First-principles data

crystal & case & theory & remark & quadrupole coupling C_Q of ⁷¹Ga [MHz] \\
\hline
InGaZnO$_4$ in the amorphous phase & Ga atom (bonded to 4 O and 1 H; to 4 O without the defect; 1.80 Å from the defect) at interstitial H (charge -1; as H on metal; nearest metals Zn at 1.8 Å, Ga at 1.8 Å, In at 2.1 Å, In at 2.7 Å and Zn at 3.1 Å) & LAK on r²SCAN geometries & such values missed their lab check; a learned potential made the glass; usually not the lowest form at this charge; the sign means little, as η is near 1 & 14.0 \\